DFT results

Calculations on CHCHCHCHC(ads) → CHCHCH(ads) + CHC(ads) on mixed-terminated (Al/Ni) NiAl(110) with rev-vdW-DF2 (remark: this method missed its lab check) yield an Ea from the adsorbed reactant of 1.30 eV.